First-principles data

## a-InGaZnO4 cooled at a rate of 270 × 10¹² K/s, Ga atom (bonded to 4 O; 3.97 Å from the defect) at an O vacancy (charge +2; the missing O was bonded to 1 In, 1 Ga and 1 Zn; nearest metals Ga at 1.7 Å, Zn at 2.4 Å, In at 2.9 Å, Zn at 3.1 Å and In at 3.6 Å)
DFT-r2SCAN results
remark: such values missed their lab check; a learned potential made the glass; the structure isn't a minimum in HSE06
⁷¹Ga quadrupole coupling C_Q (eQV_zz/h): 17.0 MHz
asymmetry parameter η of the electric field gradient tensor: 0.54